First-principles data

Task: estimate the MEAM (force field) result for orthorhombic Ti3NiAl6 in Amm2, #38.
Answer: volume per atom 15.7 Å^3/atom

Q: What does r2SCAN+D3(BJ) give for a substitutional selenium impurity at the sulfur site in tetragonal ordered Mg0.25Hg0.25Zn0.5S in I-42m, #121 (1-in-16 replacement)?
A: The theoretical widest band gap in the vicinity of the Fermi level is 2.026 eV and the theoretical highest occupied to lowest unoccupied eigenvalue gap is 2.026 eV.

Q: What does SevenNet-0 (machine-learned potential) give for a neutral silicon antisite on the bismuth site (site 2 of 2) in tetragonal La8SiBi5 in I-4, #82 (supercell size: 28 atoms, reference: pure elements)?
A: The ΔEf is 0.63 eV.

Task: estimate the HSE06 result for zinc-blende ZnS in F-43m, #216.
Answer: theoretical widest band gap in the vicinity of the Fermi level 3.392 eV and theoretical highest occupied to lowest unoccupied eigenvalue gap 3.392 eV
When it is measured, the band gap is 3.66 eV (zincblende, 300 K).

Task: estimate the r2SCAN+SOC result for the (010) monoclinic Y2PdGe surface in P2_1/m, #11 (12.8 Å slab).
Answer: WF 3.34 eV

Q: What does PBEsol give for orthorhombic TaRuCu2Pt2 in Imm2, #44?
A: The ρ_calc is 15.62 g/cm^3, the nearest-neighbor distance averaged over all atoms is 2.526 Å, the a is 4.665 Å, the b-axis length is 5.232 Å, the unit cell dimension c is 6.964 Å and the Cu–neighbour distance averaged over the 6 closest atoms is 2.424 Å.

Task: estimate the PBEsol result for the (110) cubic WMnFeAl surface in F-43m, #216 (6.2 Å slab).
Answer: WF 4.89 eV

Task: estimate the PET-OMat-S (machine-learned potential) result for a substitutional carbon impurity at the nitrogen site (site 3 of 7) in monoclinic ScGa3Al3N7 in Cm, #8 (1-in-21 replacement).
Answer: substitution energy 3.98 eV

Task: estimate the WC result for a neutral O vacancy (next to 1 P) in SrBPO5 in P3121 (24-atom cell, from the pure elements) (remark: doubtful: it includes the strain energy of another functional's geometry).
Answer: ΔEf 4.22 eV

Q: What does LDA give for a 2D form of monoclinic SnTeS4 in P2/m, #10 (4 ML)?
A: The ionization potential (IP) is 6.04 eV.

Q: What does PBEsol give for a neutral H interstitial in RbPbSbCl6 in P312 (27-atom cell)?
A: The net spin magnetic moment per cell is 1 Bohr magnetons and the highest spin magnetic moment among all atomic sites is 0.283 Bohr magnetons.

Task: estimate the HSEsol result for a (10-10)-oriented film of SrLaIn (thickness t ≈ 10 Å).
Answer: WF 3.34 eV